Calculated properties

Task: estimate the r²SCAN linear response result for AlFe6Ge (space group P4/mmm) (transition: Curie).
Answer: linear-response mean-field estimate of the Curie point 1776 K, paramagnetic Curie temperature θ_p from linear-response theory 1773 K and width of the magnon spectrum calculated by linear response 641 meV

Q: What does r²SCAN linear response give for CrRh5 (space group Cmmm) (transition: Curie)?
A: The linear-response mean-field estimate of the Curie point is 698 K, the paramagnetic Curie temperature θ_p from linear-response theory is 698 K and the width of the magnon spectrum calculated by linear response is 236 meV.